Calculated properties

- amorphous multicomponent oxide with In, Ga and Zn cations in a mole ratio of 2:1:1, O atom (bonded to 2 In and 2 Zn; 3.28 Å from the defect) at an O vacancy (charge +2; the missing O was bonded to 3 In and 1 Zn; nearest metals In at 2.2 Å, In at 2.4 Å, In at 2.4 Å, Zn at 2.9 Å and Ga at 3.5 Å): HSE06 on r2SCAN geometries (remark: such values missed their lab check; a learned potential made the glass; includes a lasting rearrangement of the glass; the sign means little, as η is near 1) oxygen-17 quadrupolar coupling C_Q 2.05 MHz
- reaction of WH2Cl3 with H2 to form WH3Cl2 and HCl in the gas phase: CCSD(T)//ωB97X-D3(BJ) (remark: the same calculation in ωB97M-V missed its lab check on activation energies; a structure keeps a stray imaginary mode; strong spin-orbit coupling is left out; its basis overbinds saddles with such heavy atoms, so the barrier is probably too low) ΔH‡(298 K) relative to separated reactants on the doublet surface 93.8 kJ/mol
- amorphous multicomponent oxide with In, Ga and Zn cations in a mole ratio of 1:1:2, O atom (bonded to 1 In, 1 Ga and 2 Zn; 3.35 Å from the defect) at an O vacancy (charge +2; the missing O was bonded to 1 Ga and 3 Zn; nearest metals Zn at 2.2 Å, Zn at 2.3 Å, Zn at 2.3 Å, Ga at 2.7 Å and Zn at 3.2 Å): r²SCAN (remark: not checked against measurements; a learned potential made the glass; without the cell's charged background, about 0.2 eV higher per unit of positive charge; with the core hole its sign may differ) initial-state chemical shift of the O 1s binding energy from its mean in the defect-free film 0.80 eV, O 1s binding energy shift in the initial-state approximation, relative to the same atom without the defect 0.32 eV
- α-cristobalite SiO2(101) with 4.9 single silanols per nm², those unreacted O-H bonds that were held in place (6 per cell) around the step O-SiH3* + H2O → O-SiH2(OH)* + H2 (earlier: SiH3(NiPr2) binds at O-H and loses NiPr2 as HNiPr2), 1.6 nm² cell: finite-field PBEsol (remark: not checked against measurements; each bond is taken as a local mode) total IR intensity of their stretching modes before the reaction step (electric field normal to the surface) 38 km/mol
- 2H-WSe2 (P63/mmc) with Mn on 4.17% of the W sites (6.7×10²⁰ cm⁻³), bulk layered crystal, periodic array of neutral dopants, at the undoped r2SCAN+rVV10 lattice, site symmetry mm2, no spin-orbit coupling: r2SCAN on r2SCAN+rVV10 geometries (remark: not checked against measurements; another form is close in energy, and other methods may prefer it) magnetic moment per dopant atom 1 μ_B, local magnetization on Mn 2.42 μ_B, magnetic moment on the nearest neighbors of Mn -0.41 μ_B
- SiO2 on 4H-SiC(11-20), O atom (bonded to 3 Si at 1.67 to 1.79 Å; bonded to the added Si; 1.3 Å into the amorphous SiO2 from the interface) at Si on C's site (charge +2; 0.3 Å into the 4H-SiC from the interface) in a stack: r2SCAN ΔSCF on HSE06 geometries (remark: atoms' shifts narrowly missed their lab check; one small model of the interface; includes a wider rearrangement of the stack; atoms move off their sites) O 1s binding energy shift relative to the average inside the defect-free amorphous SiO2 1.79 eV
- diffusion of the pair of substitutional P and a vacancy on Si sites along the Σ5 (310)[001] symmetric tilt grain boundary in fluorite NiSi2: r²SCAN (remark: not checked against measurements; a lower path may exist) Em along [001] 1.84 eV, Em along [1-30] 2.16 eV, lowest-direction migration energy relative to bulk 0.37 eV, migration barrier in the easiest direction minus the bulk's, plus the segregation energy -0.38 eV
- HfF4(100) slab, ligand transfer F* + Al(C2H5)3 → C2H5* + AlF(C2H5)2, which hands C2H5 to a top Hf atom (originally bonded to 6 F), 1.52 nm² surface cell: ωB97M-V//r2SCAN+rVV10 (remark: not checked against measurements) adsorption energy of the unreacted molecule (negative = exothermic) -1.75 eV, ΔE_rxn (separated reactants → separated products) 0.10 eV, reaction energy from the separated reactants to the adsorbed products, before desorption -1.97 eV, E_des(product) 2.07 eV, ΔE (separated reactants → separated products, most stable surface structure found) -0.06 eV
- Ga3AlP4 [P-43m], Zr on Al's site, an ordered alloy: HSE Zr–P nearest-neighbour bond length for charge 0 2.51 angstrom, displacement of Zr from the lattice site in charge state 0 0.02 angstrom, Zr–P nearest-neighbour bond length for charge -1 2.51 angstrom, displacement of Zr from the lattice site in charge state -1 0.02 angstrom
- wurtzite-type ZnS with cadmium substituted on 41.7% of the cation sites, fully relaxed, one Zn28Cd20S48 SQS, uniform switching through the layered hexagonal (P6_3/mmc) structure: DFT-LDA (remark: not checked against measurements) energy barrier for polarization reversal 288.0 meV per formula unit, ΔE between final and initial polarization states, E_final − E_initial, with dopants kept on their original sites -0.2 meV per formula unit, switched charge density along c divided by two (Ps) 61.3 μC/cm²
- Ir(111) with one fcc-bound O atom per four top-layer Ir atoms (2×2 periodicity), O atom (in C3CoNO4; bonded to C; O-C 1.13 Å) of reacted Co(CO)3(NO) (split into C2CoNO3 (on Ir) and CO (on Ir and O)), adsorbate coverage of 0.98 per nm²: r2SCAN on r2SCAN+rVV10 geometries (remark: other products may be lower; a charge-transfer final state, so the main line may lie higher) Bader charge of O with the core hole (hole charge included) -0.69 e, adsorbate's uptake of Bader electrons in response to core ionisation (overstates the charge transfer) 0.87
- La-substituted polar orthorhombic Hf0.25Zr0.75O2 with La on 12.5% of cation sites and 3.12% of the O sites vacant to compensate it, 0 GPa, Zr21Hf7La4O62 quasirandom supercell, single configuration, single domain, 1-axis on the long axis, 3-axis on the polarization vector as defined from cubic fluorite: r2SCAN+rVV10 (remark: not checked against measurements; the polar phase is strongly distorted) piezoelectric strain constant d33 -1.0 pm/V, piezoelectric strain constant d31 0.3 pm/V, piezoelectric strain constant d32 -1.7 pm/V, piezoelectric strain constant d15 2.0 pm/V, piezoelectric strain constant d24 9.1 pm/V, film piezoelectric modulus d33,f under substrate clamping, along c -1.53 pm/V
- cleavage of cyclo[C(CH3)(SiH2)CHCHCHCH]* to cyclo[C(CH3)(SiH)CHCHCHCH]* + H* on HfSi(210), Si termination, with axis lengths b < c < a: rev-vdW-DF2 (remark: this method missed its lab check) reaction barrier measured from the adsorbed reactant 0.41 eV
- clean m-HfO2(001), surface Hf atom (bonded to 5 O and H, and to Si of the adsorbate; 0.9 Å below the adsorbate-free surface's top heavy atom) beside intact adsorbed SiHMe3, adsorbate coverage of 0.95 per nm²: HSE06 ΔSCF on r2SCAN+rVV10 geometries (remark: its lab check passed, but had no case like this; the surface is metastable, as it has a lower form; at best metastable, as a reacted form is lower; less sure for a transition metal in a compound) ΔBE(Hf 4f7/2) vs. the substrate peak 0.02 eV
- the reaction 2 Ni(dmap)2(g) + SiH3CH3(g) → Ni2Si(s) + 2 Hdmap(g) + 2 CH3N(CH3)CH2C(CH3)O(g) + 3/2 H2(g) + CH3(g), Hdmap: 1-dimethylamino-2-propanol, dmap: 1-dimethylamino-2-propoxide: optB88-vdW//rev-vdW-DF2 (remark: this method missed its lab check, putting depositions too far uphill) E_elec(products) − E_elec(reactants) 1.12 eV, Gibbs free energy of reaction at 200 °C and 1 bar partial pressure of each gas -2.43 eV, Gibbs free energy of reaction at 300 °C and 1 bar partial pressure of each gas -3.10 eV, Gibbs free energy of reaction at 400 °C and 1 bar partial pressure of each gas -3.76 eV
- the reaction Al(CH3CH(CH2)CH3)(Cp)* → Al(Cp)* + CH3CH(CH2)CH3* on Al-terminated γ-TiAl(110): RPBE//rev-vdW-DF2 (remark: no saddle, as the path falls straight to the products) Ea along the proposed path (from the adsorbed reactant) 0.09 eV
- Al substituting for Si at the coincidence interface of Pnma NiSi(010) with Ta-terminated WC-type TaN(0001), Γ = 1/1.42 atoms/nm², 5:19 interface supercell, twisted by 7.4°, TaN lattice strained 3.5% and -3%: r²SCAN (remark: this method missed its lab check; an idealized interface, with no sites tried inside the TaN; the host has moments that may be an artifact; the conductor would break within itself first) Rice-Wang embrittlement energy per solute atom, signed negative for embrittlers and positive for cohesion enhancers, solute ending up on the TaN fracture surface 0.39 eV, solute-induced change in the work of separation per unit area, with the solute left on the TaN fracture surface 0.04 J m-2
- Se-doped In2O3 (Ia-3, 9.5×10²⁰ cm⁻³, 3.12% of In sites substituted), charge-neutral periodic doping, site bonded to 6 oxygen atoms, cell fixed to the undoped r2SCAN lattice, dopant site symmetry 1, no spin-orbit interaction: TASK on r2SCAN geometries (remark: not checked against measurements; another form is close in energy, and other methods may prefer it) doping-induced shift of the lowest sublevel of the split valence band edge -0.294 eV, VBM spectral weight (lowest split component) 12 %, ΔE on doping of the 2nd-lowest split VBM level -0.124 eV, spectral weight in the next-to-lowest level arising from valence band edge splitting 23 %, doping-induced shift of the third-lowest level into which the valence band edge splits 0.071 eV, spectral weight of the third-lowest split valence-band-edge level 50 %
- Ga (single atom) / free-standing pristine 1L 1T-PtS2: r2SCAN+rVV10 (remark: this method missed its lab check; at its deepest site the atom has taken the place of one Pt, which it pushed off) E_bind at the most favourable binding site, free-atom reference, positive when bound 3.02 eV, formation energy at the most stable site, referenced to bulk Ga 0.01 eV
- hexagonal GaN, (V_N–Fe_Ga) defect complex, total spin moment of 4 μB in the 0 charge state and 3 μB in the -1 charge state: DD-r2SCAN (remark: such values missed their lab check) full width at half maximum of the emission band at 0 K for hole capture at charge -1 0.41 eV
- rutile GeO2 [P42/mnm], Si on Ge's site next to a vacancy of O, charge +1, spin 1/2, about C2v symmetry, nucleus: Ge with 6 O at 1.87 to 1.91 Å, 3.42 Å from the atom with the most spin, mean of 4 alike: PBEsol on HSE06 geometries (remark: this charge is never the stable one) CQ(⁷³Ge) 15.9 MHz, site spin magnetisation (Voronoi-cell integration) 0.005 electrons
- ZrSiO4 [I41/amd], In on Si's site, with the pure elements as reservoirs: HSE (remark: not checked against measurements) E_form (EF at midgap) 6.70 eV, energetically most favorable charge state, Fermi level halfway between VBM and CBM -1 e, charge-state -1 formation energy (EF at the VB maximum) 9.93 eV, charge-state -3 formation energy (EF at the VB maximum) 21.89 eV
- gas-phase dissociative ionization e⁻ + Mo(NMe2)2 → Mo(NMe2)⁺ + NMe2 + 2 e⁻: CCSD(T)//ωB97X-D3(BJ) (remark: not checked against measurements) thermochemical threshold Eth(0 K) 9.43 eV
- inward diffusion of B at the Si-terminated NbSi2(10-12) surface, 1.0 B atoms/nm², from its most stable site up to 2.15 Å deep to that 2.15 to 4.3 Å deep: r2SCAN+rVV10 on rescaled rev-vdW-DF2 geometries (remark: not checked against measurements; a lower minimum on the outer side makes the barrier from there higher; the saddle leads to a state with a displaced host atom; not the effective barrier, as the route passes a lower minimum that would trap the atom) energy of the saddle point relative to the starting site, without zero-point energy 1.63 eV
- zinc-blende BN, (V_B–S_N) defect complex, charge -1, spin 1/2, about C3v symmetry, nucleus: N with 4 B at 1.57 Å, 2.87 Å from the atom with the most spin, mean of 3 alike: HSE smallest-magnitude principal value of the ¹⁴N hyperfine tensor 2.97 MHz, ¹⁴N principal hyperfine coupling constant (middle by magnitude) 2.97 MHz, largest-magnitude principal component of the nitrogen-14 hyperfine interaction 6.25 MHz, core-polarization contribution to the ¹⁴N isotropic hyperfine coupling constant -0.95 MHz
- Ti3SiC2 [P63/mmc], calcium diffusion by exchange with a vacancy, replacing silicon, with a silicon-site vacancy as its partner: RPBE on r2SCAN geometries (remark: the same calculation in r2SCAN missed its lab check; diffusion in real samples may be far faster) activation energy for diffusion including the vacancy formation energy relative to bulk silicon 2.90 eV
- amorphous In-Ga-Zn oxide (In:Ga:Zn = 3:1:2), Ga atom (bonded to 5 O; 3.51 Å from the defect) at interstitial H (charge -1; as H on metal; nearest metals Ga at 1.7 Å, In at 1.9 Å, In at 2.3 Å, Zn at 3.2 Å and Ga at 3.5 Å): LAK on r2SCAN geometries (remark: such values missed their lab check; a learned potential made the glass; usually not the lowest form at this charge; the sign means little, as η is near 1) quadrupole interaction constant C_Q of the ⁷¹Ga nucleus -7.9 MHz
- La-substituted polar orthorhombic HfO2 with La on 6.25% of cation sites and 1.56% of the O sites vacant to compensate it, (001) film, +3% biaxial strain, Hf30La2O63 SQS cell, homogeneous polarization switching via Pbcm with O crossing the cation planes: GGA-PBEsol (remark: the same calculation in r2SCAN+rVV10 missed its lab check; real films switch at far lower fields) Ec (intrinsic, max. path slope, forward) 16.2 MV/cm, ideal coercive field from the steepest point of the switching energy profile, backward 16.3 MV/cm
- 2H-AlN, (V_Al–Sc_Al) defect complex, ground-state configuration in each charge state: DD-r2SCAN (remark: not checked against measurements) lowest diagonal component of the elastic dipole tensor in its principal axes, for charge state -2 and a Fermi level at the valence band edge (positive if it swells the crystal) -6.1 eV, intermediate principal value of the force dipole tensor (elastic dipole, positive for dilation of the crystal) in the -2 charge state, EF at the valence band top 27.6 eV, highest principal component of the elastic dipole tensor, P_max (charge state -2, Fermi level at the valence band maximum, positive for expansion of the host) 29.4 eV
- monoclinic ZrO2 [P21/c], (F_i–Ga_Zr) defect complex, ground-state configuration in each charge state: r²SCAN (remark: not checked against measurements) (-2/0) level relative to the valence band maximum 1.23 eV, pressure dependence of the (0/-2) level above EV, d(ET − EV)/dP -23 meV/GPa, shift per unit pressure of the (0/-2) trap depth measured from the conduction band edge, EC − ET 24 meV/GPa
- aqueous cleavage of the In-O bond of In(OH)2(H2O)-OZn(OH)(H2O)2 (a cluster model of an oxide of In, Ga, Zn or Sn, such as IGZO or ITO) by HF2⁻, 1 M etchant, 3 more waters treated explicitly, bond from the metal to the incoming group forms first: r2SCAN-D4/SMD//B3LYP-D4 (remark: this method missed its lab check; includes the metal's uptake of water; the metal may hold too few waters; forms with a further bridge, which can be much lower, were left out) product-complex free energy at 25 °C, referenced to the free reactants -46.3 kJ/mol
- clean (0001) facet of α-phase Al2O3, ordered monolayer of the phosphonic acid C7H9O3P (R-PO(OH)2 → RPO3H* + H*, R = benzyl, H* on a surface anion), 2.56 molecules per square nanometre, with 1 in the computational cell: optB88-vdW on rev-vdW-DF2 geometries (remark: not checked against measurements; protons moved, so the layer isn't quite the equation's product; includes a rearrangement of the surface) reaction energy per molecule relative to the uncoated surface and gas-phase molecules (negative = favorable) -5.00 eV